DFT results

compound  system  method  remark  result
α-cristobalite SiO2(101) slab bearing 4.9 single silanols (≡Si-OH) per square nanometer of surface  band of the O-H stretch of hydrogen-bonded OH bonded to Si (one mode per cell) at the reacting site before the step O-MoCl4* + N2H4 → O-MoCl3(NHNH2)* + HCl (earlier: MoCl5 binds at O-H and loses Cl as HCl), computational cell 1.6 nm² in area  rev-vdW-DF2  not checked against measurements  absolute IR intensity A per cell (E-field perpendicular to the surface) 73 km/mol
amorphous InGaZnO4 surface carrying 6.9 × 10¹⁴ OH/cm²  band of the O-H stretch of OH bonded to Ga (one mode per cell) at the reacting site before the step O-HfCl3* + H2O → O-HfCl2(OH)* + HCl (earlier: HfCl4 binds at O-H and loses Cl as HCl), computational cell 1.2 nm² in area  r2SCAN+rVV10  not checked against measurements; one small patch, and a learned potential made the glass; other bonds also changed, which the equation doesn't show  absolute IR intensity A per cell (E-field perpendicular to the surface) 12 km/mol
Si(100)-(2×1), with one H on each dimer atom  band of the skeletal bend at C bonded to two C and O (mixed with the rock of CH3 bonded to C; antisymmetric Ir-O stretch of O bonded to C and Ir; the 2nd highest in wavenumber of 4 such; 6 modes per cell) at the reacting site after the step Si-H* + Ir(acac)3 → Si-Ir(acac)2* + Hacac, 1.2 nm² cell  PBEsol  not checked against measurements; the product may have lower forms  absolute IR intensity A per cell (E-field perpendicular to the surface) 1.0 km/mol
β-Si3N4(0001) with 6.0 NH2 and 6.0 NH per nm²  band of the twist of NH2 bonded to Hf and Si (mixed with the rock of NH2 bonded to Hf and Si; one mode per cell) at the reacting site before the step N-Hf(NH2)(NEtMe)2* + NH3 → N-Hf(NH2)2(NEtMe)* + HNEtMe (earlier: Hf(NEtMe)4 binds at N-H and loses NEtMe as HNEtMe, then NH3 replaces the grafted group's NEtMe with NH2, releasing HNEtMe), 1.5 nm² cell  PBEsol  not checked against measurements; rough, from few k-points  sum of the two in-plane components of the infrared intensity per cell 220 km/mol
adsorbate-free (-111) face of monoclinic-phase HfO2  band of the torsion of CH3 bonded to N (mixed with the skeletal bend at Si bonded to two C, N and O; rock of CH3 bonded to Si; the highest in wavenumber of 3 such; one mode per cell) at the reacting site after the step SiMe2(NMe2)2 → SiMe2(NMe2)* + NMe2*, computational cell 1.3 nm² in area  rev-vdW-DF2  not checked against measurements; the product may have lower forms  absolute IR intensity A per cell (E-field perpendicular to the surface) 0.0 km/mol
bare ruthenium (0001) substrate  band of the in-plane vibration of H bonded to three Ru (the higher in wavenumber of 2 such; one mode per cell) at the reacting site before the step Me* + H* → CH4 (earlier: CH4 dissociates at a bond to H), computational cell 1.0 nm² in area  rev-vdW-DF2  not checked against measurements  absolute IR intensity A per cell (E-field perpendicular to the surface) 0.0 km/mol
bare Ir(111)  band of the rock of CH3 bonded to Al (mixed with the Al-C stretch of CH3 bonded to Al; 2 modes per cell) at the reacting site before the step Cl* + AlMe2* → AlMe2Cl (earlier: AlMe2Cl monomer dissociates at its bond to Cl), 1.0 nm² cell  PBEsol  not checked against measurements  absolute IR intensity A per cell (E-field perpendicular to the surface) 1.6 km/mol